First-principles data

Task: estimate the PBEsol result for the (110) surface plane of TiRu2Al (No. 123) (8.5 Å thick).
Answer: surface energy 2.66 J m⁻²

Task: estimate the r2SCAN result for the (001) surface plane of B1 neptunium monosulfide (10.8 Å thick).
Answer: surface energy 0.54 J m⁻²

Task: estimate the r2SCAN result for the (100) surface plane of BaPt4Si4 (No. 87) (12.7 Å thick).
Answer: surface energy 1.27 J m⁻²

Task: estimate the HSE06 result for the (010) surface plane of Mg2HgS3 (No. 43) (6.1 Å thick).
Answer: surface energy 0.44 J m⁻²